Calculated properties

- Cp2MoCl2/CH₃OH thermal ALD process for Mo on a Mo(110) surface, doses: 10 Pa for 2 s then 100 Pa for 10 s, with 5 s purges: a mean-field microkinetic model on optB88-vdW//rev-vdW-DF2 (worse than guessing on published processes) (remark: this model missed its lab check; the precursor already loosens a ligand as it lands; the model has no sink for the precursor's carbon, so any that stays limits growth; no growth of Mo, with solid C favoured; that may be false, as this functional puts deposition too far uphill) net Mo growth per cycle (100 °C) 0.00 atoms/nm², net Mo growth per cycle (200 °C) 0.00 atoms/nm², net Mo growth per cycle (300 °C) 0.00 atoms/nm², net Mo growth per cycle (400 °C) 0.00 atoms/nm²